Calculated properties

Rb2NaGaSb2 in Ibam; r²SCAN+rVV10; theoretical electronic band gap 1.0 eV